DFT results

At the HISS level, potassium hexafluoroantimonate (KSbF$_{6}$) (R$\bar{3}$) shows an elastic stiffness constant C$_{13}$ of 6.20 GPa, an elastic stiffness constant C$_{33}$ of 19.76 GPa, an elastic stiffness constant C$_{44}$ of 6.45 GPa, a Poisson's ratio (Voigt–Reuss–Hill average) of 0.308, a polycrystalline longitudinal sound velocity of 2.353 km/s and a polycrystalline transverse sound velocity of 1.239 km/s.
According to DFT-HSE06, MgCu2TiSe4 (I-4) (on the lattice of MgCu2TiS4) (remark: doubtful) has an effective mass of electrons of 0.95 m0.
At the EAM (force field) level, Fe3Ni2 (P-3m1) shows a lowest Γ-point phonon frequency excluding acoustic modes (imaginary reported as negative) of 125.0 cm⁻¹.
According to SevenNet-l3i5 (machine-learned potential), PdAu$_{2}$In$_{4}$ (R$\bar{3}$m) has a polycrystalline shear modulus in the Voigt-Reuss-Hill approximation of 11.02 GPa, a Young's modulus (Voigt–Reuss–Hill average) of 31.37 GPa, an elastic stiffness constant C$_{11}$ of 76.79 GPa, an elastic stiffness constant C$_{12}$ of 62.09 GPa, an elastic stiffness constant C$_{13}$ of 60.44 GPa and an elastic stiffness constant C$_{33}$ of 98.00 GPa.
At the HISS level, TaPt2Se3Te3 (Cm) shows an average DOS within approximately ±0.2 eV of the Fermi level of 0.370 states/eV per atom.
At the PET-MAD-S 1.6 (machine-learned potential) level, MgZrHg (P4/nmm) (keeping the MgZrZn lattice) (remark: doubtful: it relaxed to a cell whose proportions differ from the given one's by over 8%) shows an elastic stiffness constant C$_{44}$ of 73.67 GPa, a Poisson's ratio (Voigt–Reuss–Hill average) of 0.377, a polycrystalline longitudinal sound velocity of 3.872 km/s, a polycrystalline transverse sound velocity of 1.722 km/s and a Debye temperature from elastic wave velocities of 214.3 K.
According to DFT-PBEsol, NaLaIn2I6 (R3) has a B$_{0}$ of 14 GPa.
According to BEEF-vdW, CaTiPb$_{2}$O$_{6}$ (F$\bar{4}$3m) (remark: doubtful) has a reciprocal of the direction-averaged inverse hole effective mass of 1.418 m0.
At the MACE-MPA-0 (machine-learned potential) level, TaNbC$_{2}$ (P$\bar{3}$m1) (under 8 GPa pressure) shows a volume per atom of 13 Å³/atom.
At the HLE17 level, AuPd$_{4}$In (Cmmm) shows an average DOS within approximately ±0.2 eV of the Fermi level of 0.289 states/eV per atom.
At the PET-OMAD-S (machine-learned potential) level, Ga$_{7}$P$_{2}$N$_{4}$Sb (R3m) shows a lowest Γ-point phonon frequency excluding acoustic modes (imaginary reported as negative) of 20.58 cm⁻¹.
According to DFT-r2SCAN, VCr$_{2}$GaB$_{4}$ (Pmmm) has a volume per atom of 9 Å³/atom.
At the PET-OMat-S (machine-learned potential) level, Ru$_{2}$Co$_{2}$Ag (I4mm) (keeping the Ru$_{2}$Co$_{2}$Cu lattice) shows an elastic stiffness constant C$_{44}$ of 170.7 GPa, a Poisson's ratio (Voigt–Reuss–Hill average) of 0.320, a polycrystalline longitudinal sound velocity of 6.386 km/s, a polycrystalline transverse sound velocity of 3.285 km/s and a Debye temperature from elastic wave velocities of 475.9 K.
At the DFT-r2SCAN level, TiNi$_{2}$Si$_{3}$ (R3m) (under 4.5 GPa pressure) shows a ΔV/V$_{0}$ of -2.522 %.
According to HSE12s+SOC, SrIrNi (Imma) (+1.6% uniaxial strain along [100], other dimensions held) has an average DOS within approximately ±0.2 eV of the Fermi level of 0.469 states/eV per atom.
At the SG4 level, InYSe$_{2}$ (C2/c) (remark: doubtful: it includes the strain energy of another functional's geometry) shows a formation energy per atom of -1.1 eV atom⁻¹.
At the DFT-r2SCAN level, TiPdCuIn (F$\bar{4}$3m) shows a B$_{0}$ of 146 GPa.
According to LAK, Ga5N3O3 (Pmm2) has a calculated E$_{g}$ of 2.4 eV.
According to DFT-HSE06, VSn$_{2}$PtS$_{8}$ (P$\bar{3}$m1) (collinear AFM, moments changing sign from one (10$\bar{1}$0) plane to the next) has a largest atomic spin magnetic moment of 1.072 Bohr magnetons.
According to MS-B86bl, SbO2IF8 (P21/c) (at 4 GPa) has a calculated E$_{g}$ of 3.1 eV.
At the DFT-HSE06 level, Y$_{6}$In$_{3}$O$_{2}$ (I4/mmm) ((001) plane strained biaxially by +1.6%) shows an average DOS within approximately ±0.4 eV of the Fermi level of 0.357 states/eV per atom, an E(ε) − E(0) of 3.520 meV atom⁻¹ and an avg. in-plane stress (+ = tension) of 1.768 GPa.
According to MACE-MPA-0 (machine-learned potential), LiOsCl$_{6}$ (R$\bar{3}$m) (under 1 GPa pressure) has a volume per atom of 27 Å³/atom.
At the evGW0@PBEsol level, Hf$_{2}$ZrSnS$_{8}$ (P2) shows a calculated E$_{g}$ of 1.1 eV.
According to SevenNet-0 (machine-learned potential), Fe4PtCo3 (C2/m) has a volume per atom of 12 Å³/atom.